Calculated properties

cubic mercuric sulfate (space group F-43m); DFT-PBEsol (remark: doubtful); hole mass (harmonic mean over directions): 5.958 m_e